DFT results

a regular Si-O bond near the interface of HfO2/nitrided SiO2 on Si(001) (1.4 Å into the amorphous SiO2 from interface 2, the first interface of SiO2 with HfO2, total charge 0, reaction: Si-O + H2 → Si-H + H-O) was studied in DFT-HSE06 (remark: one path at one site in one model; an end point may not be fully relaxed; the reactants have a lower arrangement; not checked against measurements), where its forward barrier equals 2.08 eV and its reaction energy (final less initial state) equals 1.50 eV.

Within rev-vdW-DF2, the band of the O-H stretch of hydrogen-bonded OH bonded to Si (the higher in wavenumber of 2 such; one mode per cell) at the reacting site after the step Mg-O-H* + Hf(NMe2)4 → Mg-O-Hf(NMe2)3* + HNMe2 (earlier: MgCp2 binds at O-H and loses Cp as CpH, then H2O replaces the grafted group's Cp with OH, releasing CpH) on (101)-oriented alpha-cristobalite SiO₂ with 4.9 Q3 Si-OH surface sites per nm² (1.6 nm² per periodic cell) (remark: such values missed their lab check in r2SCAN+rVV10; the product may have lower forms) is found to have a harmonic wavenumber of 3455 cm-1.

Ba on Sn's site in Zn2SnO4 [P4122] was studied in r2SCAN with HSE06 band edges (remark: the carriers may be the host's own; a charge may not be stable; the host's gap may be too narrow; the carriers probably lie mostly on the host's atoms), where its transition level above valence band (+3/+1) equals 0.54 eV and its transition level below conduction band (+3/+1) equals 2.73 eV.

Within DFT-HSE06, an O–O defect pair (Oᵢ–Oᵢ) in o-HfO₂ [Pca2₁, no. 29] (charge +1, spin 1/2, about C1 symmetry, nucleus: O with 1 O at 1.43 Å and 3 Hf at 2.08 to 2.73 Å, part of the defect, 3.19 Å from the atom with the most spin) (remark: this charge is never the stable one; the electron may be partly the host's own) is found to have a net p spin on the atom (in its PAW sphere) of 0.025 electrons.

Within r2SCAN+rVV10, a Ge dangling bond back-bonded to three Ge atoms near the GeO₂/Ge(001) interface (1.5 Å into the Ge from interface 2, total charge 0, reaction: Ge• + HF → Ge-F + H) (remark: one path at one site in one model; the released atom ends up bonded, not free; not checked against measurements) is found to have a forward barrier of 1.58 eV, a reverse barrier of 0.47 eV and a reaction energy (final less initial state) of 1.11 eV.

the reaction Si2Cl6* → 2 SiCl3* on Si-terminated TaSi2(10-12) precovered with 15.7 F per nm² (1.53 nm² cell) was studied in harmonic transition-state theory on RPBE//rev-vdW-DF2 (remark: the surface itself rearranges; the layer rearranges into a lower form than its reference; the layer has a lower arrangement that the search missed; the barrier may be far too high, as the path may not begin at the reactant's lowest pose; counts from the reactant's rearranged layer; the top may be too high, as its layer is in a higher form than the reactant's; the search may have missed a lower arrangement of the layer; may include a further rebuilding of the surface; may be too fast, as any rise to the separated fragments isn't counted; further bonds break past the saddle; the reactant is unbound in this method, so this means little), where its log10 of the forward rate constant in s⁻¹ (200 °C) equals -44.8, its log10 of the forward rate constant in s⁻¹ (300 °C) equals -34.8 and its log10 of the forward rate constant in s⁻¹ (400 °C) equals -27.8.

the homogeneous gas-phase protolytic reaction between Al(CH₃O)F₂ and CH₃OH producing Al(CH₃O)₂F and HF was studied in ωB97M-V//ωB97X-D3(BJ), where its reaction enthalpy at 298 K equals 44.5 kJ/mol, its Gibbs energy of reaction at 100 °C and 1 bar equals 51.5 kJ/mol, its Gibbs energy of reaction at 200 °C and 1 bar equals 53.8 kJ/mol, its Gibbs energy of reaction at 300 °C and 1 bar equals 56.1 kJ/mol and its Gibbs energy of reaction at 400 °C and 1 bar equals 58.4 kJ/mol.

Within r2SCAN on HSE06 geometries, Si on Ga's site next to Si on Ga's site in zinc-blende GaP [F-43m] (charge +1, spin 1/2, about C2v symmetry, nucleus: Ga with 4 P at 2.36 to 2.37 Å, 6.69 Å from the atom with the most spin, mean of 2 alike) is found to have a net spin on the atom (in its Voronoi cell) of 0.001 electrons.